Computed values

| Formula | Space group | Method | Result |
|---|---|---|---|
| monoclinic RuRb2F8 | No. 12 | r2SCAN meta-GGA | average net Bader charge per Rb atom 0.94 e; average net Bader charge per Ru atom 2.55 e; average net Bader charge per F atom -0.55 e |
| monoclinic WBaN3 | No. 14 | r2SCAN meta-GGA | m* of holes at 8° from the normal to (100) 0.63 m₀; b-axis hole mass mh,b 2.3 m₀; hole effective mass at 8° from the c axis 4.6 m₀ |
| orthorhombic TiYGe4 | No. 38 | r2SCAN meta-GGA | ħω_p 3.71 eV; root-mean-square Fermi velocity 5.67 ×10⁵ m/s; electrical resistivity times electron MFP 22.4 ×10⁻¹⁶ Ω m²; min. plasma freq. 1.91 eV; ħω_p (max) 4.44 eV; resistivity × MFP along the best axis 16.9 ×10⁻¹⁶ Ω m² |
| rhombohedral AgPd2Co | No. 166 | r2SCAN meta-GGA | unscreened free-carrier plasma energy ħω_p 6.44 eV; lowest bare plasma energy over all polarisations 5.77 eV; quasi-static Q_LSPR (−ε1/ε2) at 633 nm 0.41; fraction of incident sunlight absorbed by an opaque specimen 32 %; visible light transmission (VLT) through a 10 nm film 24 %; hyperbolic bandwidth 0.00 eV |
| ZrNi2Pd | P4/mmm | r2SCAN meta-GGA | interband ε2 at 3 eV 28; interband ε2 at 5 eV 9.7 |
| triclinic C9H14O3 | No. 2 | r2SCAN+rVV10 | average volume per atom 8.5 A^3/atom |
| monoclinic Ga4Ti3Sc2 | No. 14 | r2SCAN meta-GGA | net spin moment 0.29 μB/atom |
| tetragonal Ag4NiLa5 | No. 123 | r2SCAN meta-GGA | La 5d electron count per atom (filled states) 2.3; normalized first moment of the occupied La 5d projected density of states about EF -1.76 eV; La 4f electron count per atom (filled states) 0.2; normalized first moment of the occupied La 4f projected density of states about EF -1.44 eV; Ni 3d electron count per atom (filled states) 8.8; normalized first moment of the occupied Ni 3d projected density of states about EF -1.67 eV |